Simulation summary

Compound, Space group, Case, Functional, Calculated E_gap [eV]
BiGaO3, Pmc21, "(010) surface, 17.6 Å film", r2SCAN+rVV10, 1.78